1. rhombohedral Al<sub>3</sub>O<sub>3</sub>N (space group No. 166), C<sub>O</sub>: r2SCAN with HSE06 band edges (remark: further charges may be stable) unpaired electron number in the q = +4 state 0.00, unpaired electron number in the q = +3 state 1, unpaired electron number in the q = +2 state 0.00, unpaired electron number in the q = +1 state 1, unpaired electron number in the q = 0 state 0.00, unpaired electron number in the q = -1 state 1